Simulation summary

Task: estimate the r2SCAN meta-GGA result for CaCu3Si (I4mm, #107).
Answer: density of states within about 0.2 eV of the Fermi level 0.406 states/eV per atom, Drude plasma energy (mean over directions) 5.498 eV, Drude plasma energy (in the basal plane) 5.285 eV, Drude plasma energy (along c) 5.902 eV, resistivity times mean free path, ρλ (mean over directions) 11.76 10⁻¹⁶ Ω m² and resistivity times mean free path, ρλ (in the basal plane) 12.31 10⁻¹⁶ Ω m²

Q: What does DFT (PBEsol) give for Sn4Si3C (P3m1, #156)?
A: The density of states within about 0.2 eV of the Fermi level is 0.148 states/eV per atom, the shear modulus (Hill average) is 36.05 GPa, the Young's modulus (Hill average) is 91.98 GPa, the elastic constant C11 is 114.1 GPa, the elastic constant C12 is 48.37 GPa and the elastic constant C13 is 34.03 GPa.

Q: What does HISS+SOC give for BaZrCu (P4/nmm, #129) (keeping the BaZrPt lattice)?
A: The density of states within about 0.2 eV of the Fermi level is 0.903 states/eV per atom.

Task: estimate the HISS result for NbRuIrCo (Pmmm, #47) (at a pressure of 6 GPa).
Answer: density of states within about 0.2 eV of the Fermi level 0.399 states/eV per atom and mean Fermi velocity 6.710 10⁵ m/s

Task: estimate the DFT-LDA result for La2Ni3Ge (P-6m2, #187) (+1% (0001) biaxial strain).
Answer: density of states within about 0.2 eV of the Fermi level 0.647 states/eV per atom, energy relative to the unstrained cell 2.105 meV/atom and mean in-plane stress, positive in tension 1.812 GPa

Q: What does r²SCAN-L give for Ca4Au (Pm-3m, #221)?
A: The density of states within about 0.2 eV of the Fermi level is 0.985 states/eV per atom.

Q: What does r²SCAN+rVV10 give for ZrHfS3Te (P3m1)?
A: The density of states within about 0.2 eV of the Fermi level is 0.223 states/eV per atom.

Q: What does PBEsol+SOC give for RuPtGa2 (P4/mmm)?
A: The density of states within about 0.2 eV of the Fermi level is 0.297 states/eV per atom.

Task: estimate the HSE06+D3(BJ) result for Sn2TaSe4Te2 (C2/m, #12) (+1% (001) biaxial strain).
Answer: density of states within about 0.2 eV of the Fermi level 0.205 states/eV per atom, energy relative to the unstrained cell 1.121 meV/atom and mean in-plane stress, positive in tension 0.675 GPa

Q: What does BEEF-vdW give for CoNiB2 (Amm2, #38) (at a pressure of 8 GPa)?
A: The density of states within about 0.2 eV of the Fermi level is 0.510 states/eV per atom, the mean Fermi velocity is 3.317 10⁵ m/s, the Drude plasma energy (mean over directions) is 4.845 eV and the resistivity times mean free path, ρλ (mean over directions) is 8.132 10⁻¹⁶ Ω m².

Q: What does LAK give for In2Al2PSb3 (R3m, #160) (-1% (0001) biaxial strain)?
A: The density of states within about 0.2 eV of the Fermi level is 0.028 states/eV per atom.

Q: What does r²SCAN+rVV10 give for Ta2CoAl3 (R-3m, #166)?
A: The density of states within about 0.2 eV of the Fermi level is 0.740 states/eV per atom.

Task: estimate the HSE06 hybrid DFT result for HfAu2 (P6/mmm, #191).
Answer: density of states within about 0.2 eV of the Fermi level 0.378 states/eV per atom and mean Fermi velocity 7.607 10⁵ m/s

Q: What does OFR2 give for NbO-type WN (+2% (001) biaxial strain)?
A: The density of states within about 0.2 eV of the Fermi level is 0.297 states/eV per atom, the energy relative to the unstrained cell is 24.03 meV/atom and the mean in-plane stress, positive in tension is 16.36 GPa.

Q: What does HSE06 hybrid DFT give for AuIn2SnBi (P3m1, #156)?
A: The density of states within about 0.2 eV of the Fermi level is 0.405 states/eV per atom.

Q: What does r²SCAN+SOC give for RuAl7 (Pmmm)?
A: The density of states within about 0.2 eV of the Fermi level is 0.380 states/eV per atom.

Q: What does r²SCAN+D3(BJ) give for infinite-layer SrCuO2 (P4/mmm) (+0.75% uniaxial strain along [100])?
A: The density of states within about 0.2 eV of the Fermi level is 0.174 states/eV per atom and the mean Fermi velocity is 6.913 10⁵ m/s.

Task: estimate the r2SCAN meta-GGA result for NbZr2CN2 (Imm2, #44) (keeping the HfZr2CN2 lattice).
Answer: density of states within about 0.2 eV of the Fermi level 0.318 states/eV per atom, Drude plasma energy (mean over directions) 6.177 eV and resistivity times mean free path, ρλ (mean over directions) 10.06 10⁻¹⁶ Ω m²

Q: What does r2SCAN meta-GGA give for TiNb2Ru2N5 (P3m1)?
A: The density of states within about 0.2 eV of the Fermi level is 0.583 states/eV per atom.

Q: What does LDA (VWN) give for TiBiS2 (P-6m2, #187) (keeping the TiBiSe2 lattice)?
A: The density of states within about 0.2 eV of the Fermi level is 0.679 states/eV per atom, the mean Fermi velocity is 3.974 10⁵ m/s, the spin polarisation near the Fermi level is -0.31 % and the largest spin moment on one atom is 0.463 μB.

Task: estimate the r2SCAN meta-GGA result for ZrN (P-62m).
Answer: density of states within about 0.2 eV of the Fermi level 0.659 states/eV per atom

Q: What does DFT-LDA give for ZnPtAl5 (P4/mmm) (on the lattice of MgPtAl5)?
A: The density of states within about 0.2 eV of the Fermi level is 0.376 states/eV per atom.

Q: What does HSE06 hybrid DFT give for Li7Sb (P-6m2) (on the lattice of Mg7Sb)?
A: The density of states within about 0.2 eV of the Fermi level is 0.216 states/eV per atom.

Task: estimate the vdW-DF3-opt2 result for TiFeCoGa (F-43m, #216).
Answer: density of states within about 0.2 eV of the Fermi level 0.193 states/eV per atom and mean Fermi velocity 2.284 10⁵ m/s